1. TaIr (P4/mmm, no. 123), neutral Ta-site vacancy, 32-atom supercell: r2SCAN+SOC N(E) within ~0.4 eV of EF 0.702 states/eV per atom
2. CuAlTe2 (P3m1, no. 156): r2SCAN atomic volume 28 Å^3/atom
3. Pb4SnTe5 (I4/mmm, no. 139): HSE06 computed smallest direct gap 0.890 eV [experiment: Pb0.8Sn0.2Te (alloy, Fm-3m): band gap = 0.21 eV (300 K, p-type, near-surface region, from extrapolation of capacitance curve, electrolyte capacitance-voltage)]
4. Hf2S (P63/mmc, no. 194), (11-20) surface plane, film thickness 10.0 Å: PBEsol surface energy γ 2.0 J/m²